Computed values

LiCo7O8 in R-3m by PET-OMat-S (machine-learned potential) (remark: doubtful) -> G_VRH 69.49 GPa, Hill-averaged Young's modulus 180.6 GPa, Poisson's ratio (Voigt–Reuss–Hill average) 0.299, aggregate compressional wave velocity VP 6.392 km s⁻¹, transverse elastic wave velocity in the polycrystal 3.420 km s⁻¹, ΘD (elastic) 535.8 K